Computed values

## Rb2HfCl6 in R-3, (10-11) surface, 11.6 Å film
DFT-HSE06 results
E_vac − E_VBM: 7.85 eV

## K₂Ag₂GeSe₄(001) slab in Fddd, No. 70, d_slab = 10.7 Å
DFT-r2SCAN results
E_vac − E_VBM: 4.93 eV

## Ge3O4 in Pbam, (010) surface, 16.7 Å film
DFT-r2SCAN results
E_vac − E_VBM: 5.91 eV

## tolbachite (copper(II) chloride), two-dimensional structure, 2 monolayers
r2SCAN+D3(BJ) results
E_vac − E_VBM: 7.09 eV